Calculated properties

| Crystal | Space group | System | Theory | Remark | Result |
|---|---|---|---|---|---|
| KYTe$_{4}$ (potassium yttrium telluride) | P4/nbm, No. 125 | - | MS2 | - | calculated band gap 0.39 eV |
| SrCa$_{3}$Cu$_{2}$Sb$_{2}$ (strontium calcium copper antimonide) | P$\bar{4}$m2, No. 115 | - | HSE | - | calculated band gap 0.17 eV |
| Co$_{3}$Si (cobalt silicide) | Cmcm, No. 63 | (001) surface plane, slab thickness = 10.9 Å | r²SCAN | - | surface energy γ 2.37 J m-2 |
| RuPdZnGa | F-43m | - | PET-MAD-S 1.6 (machine-learned potential) | - | formation enthalpy -0.46 eV per atom |
| Hg2Zn4STe5 | Cm | neutral Hg-on-Zn antisite (site 4 of 4), 36-atom cell, from the pure elements | SG4 | doubtful: it includes the strain energy of another functional's geometry | defect formation energy 0.54 eV |
| AlBiO$_{4}$ (aluminum bismuth oxide) | Cmmm, No. 65 | (100) surface plane, slab thickness = 6.5 Å | GGA-PBEsol | - | surface energy γ 1.28 J m-2 |
| ScGaAl$_{2}$N$_{4}$ (scandium gallium aluminum nitride) | Pm, No. 6 | - | r²SCAN | - | ε$_{s}$ 10.2 |
| Cd$_{4}$HgS$_{4}$Se | Cm, No. 8 | - | HSE | - | minimum interatomic distance 2.545 Å |
| Mg-La-Y compound Mg$_{9}$LaY$_{2}$ | C2/m, No. 12 | neutral point defect Mg$_{Y}$, 36-atom supercell | HSE | - | electronic density of states near the Fermi level (within about 0.4 eV) 0.619 states/eV per atom |
| Cd$_{4}$Zn$_{3}$SeS$_{6}$ | C2, No. 5 | middle impurity pair | PET-MAD-S 1.6+D3(BJ) (machine-learned potential) | - | defect pairing energy (negative when pairing is favourable) 0.012 eV |
| SrAg2S2 | P-3m1 | (0001) surface, 13.8 Å film | HLE17 | - | valence band maximum below the vacuum level 5.79 eV |
| Pd-Au-Al compound Pd$_{6}$Au$_{5}$Al | Immm, No. 71 | - | HISS | - | electronic density of states near the Fermi level (within about 0.4 eV) 0.200 states/eV per atom |
| Zr3Nb2TaGe4 | P2/m | - | r²SCAN | - | electronic density of states near the Fermi level (within about 0.4 eV) 0.362 states/eV per atom; enthalpy of mixing ΔH$_{mix}$ from the P4/m end members Zr$_{5}$TaGe$_{4}$ and Nb$_{5}$TaGe$_{4}$ -9.746 meV/atom |
| ordered Ta$_{0.8}$Nb$_{0.2}$Ir (101) surface | P4/mmm, No. 123 | slab thickness = 11.3 Å | r²SCAN+SOC | - | electronic density of states near the Fermi level (within about 0.2 eV) 0.707 states/eV per atom |
| Ag2GaS3 | Cc | (010) surface, 17.9 Å film | r²SCAN | - | electronic density of states near the Fermi level (within about 0.2 eV) 0.635 states/eV per atom |
| ordered Ga$_{0.125}$Al$_{0.875}$Sb | P3m1, No. 156 | - | BEEF-vdW | - | calculated widest DOS gap near the Fermi level E$_{F}$ 0.627 eV; calculated HOMO-LUMO gap 0.627 eV |
| Hf$_{2}$TaSe$_{6}$ (hafnium tantalum selenide) | - | 2D slab | vdW-DF2 | - | WF 5.22 eV |
| MgV2Cl6 | C2/m | - | LDA | not the ground state | highest spin magnetic moment among all atomic sites 2.820 μ_B |
| KPbF2Br | Cmcm | (100) surface, 8.9 Å film | r²SCAN | - | CBM depth below vacuum 1.97 eV |
| Y$_{4}$SbAsSe$_{2}$ | P2/m, No. 10 | point defect Sn$_{Sb}$, on 1 of 4 sublattice sites | MACE-MPA-0 (machine-learned potential) | - | substitutional energy 0.82 eV |
| Sr$_{2}$Pd$_{4}$P$_{3}$ (strontium palladium phosphide) | I$\bar{4}$m2, No. 119 | - | r²SCAN | - | lattice parameter a 4.217 Å; lattice parameter c 19.27 Å; ρ$_{calc}$ 6.725 g/cm³; ⟨d$_{NN}$⟩ 2.576 Å; minimum interatomic distance 2.347 Å |
| Sc-Rh-Cu compound Sc$_{4}$Rh$_{3}$Cu | P4/mmm, No. 123 | neutral point defect N$_{i}$, 32-atom supercell | HSE | - | electronic density of states near the Fermi level (within about 0.4 eV) 0.323 states/eV per atom |
| Sr$_{3}$RhN$_{3}$ (strontium rhodium nitride) | P6$_{3}$/m, No. 176 | point defect Ga$_{Rh}$, on 1 of 4 sublattice sites | GGA-PBEsol | - | electronic density of states near the Fermi level (within about 0.4 eV) 0.581 states/eV per atom |
| PbMn$_{2}$O$_{6}$ (lead manganese oxide) | P$\bar{3}$1m, No. 162 | (11$\bar{2}$0) surface plane, slab thickness = 4.9 Å | HSE | not the ground state | total magnetic moment per atom 0.44 μ_B/atom |
| SnGe3Se8 | C2 | - | GGA-PBEsol | doubtful | ε$_{s}$ 12.2 |
| LaHfRh2 | P4/mmm | - | GGA-PBEsol | without LO-TO splitting | top zone-centre optical mode 169 cm^-1 |
| cubic ZrV$_{2}$O$_{7}$ | Pa$\bar{3}$, No. 205 | point defect W$_{V}$, on 1 of 8 sublattice sites | r²SCAN | - | lattice parameter a 8.957 Å; average distance from the impurity site to the 4 nearest atoms 1.779 Å; per-atom volume change ΔV/V$_{0}$ 1.001 % |
| V2Ni13 | P-1 | (010) surface, 11.4 Å film | HSE | doubtful: it includes the strain energy of another functional's geometry | surface energy γ 2.82 J m-2 |
| CdCN2 | R-3m | Al substituting for Cd, 1 in 8 | r²SCAN | doubtful | substitutional energy -0.99 eV |
| Al$_{2}$Se$_{2}$S$_{3}$ | C2/m, No. 12 | - | rev-vdW-DF2 | - | atomic volume 22.5 A^3/atom |
| KOsOBr$_{4}$ | C2/m, No. 12 | 2D slab, 2 ML | vdW-DF-cx | - | WF 6.20 eV |
| AgCuZnSiTe$_{4}$ | I$\bar{4}$, No. 82 | - | r²SCAN | - | lattice parameter a 6.075 Å; lattice parameter c 12.23 Å |